SiO2/Si(001) (model 3), Si atom (bonded to 2 O at 1.64 to 1.92 Å and 2 Si at 2.35 to 2.38 Å; 4.1 Å from the defect's centre; 0.9 Å into the Si from the interface) at a Si vacancy (charge 0; 0.6 Å into the Si from the interface) in a stack / r2SCAN ΔSCF on HSE06 geometries (remark: atoms' shifts narrowly missed their lab check; one small model of the interface; includes a wider rearrangement of the stack; atoms move off their sites; the frozen core made Si's shifts 12% too large in test molecules) / Si 2p core-level binding-energy shift ΔEB from the average peak position inside the pristine silicon 2.18 eV